Calculated properties

According to r²SCAN+rVV10, an unsupported (100) thin film of fluorite-structured CeO2 (Fm-3m) with 6 cation layers (29 Å² surface cell, 2 H2O added to each of the top and bottom faces) (remark: not checked against measurements) has a surface stress along the cell's 5.43 Å edge (positive if tensile) of -0.62 N/m, a surface stress perpendicular to the cell's 5.43 Å edge (positive if tensile) of -0.62 N/m and a magnitude of the shear surface stress along the cell's 5.43 Å edge of 0.00 N/m.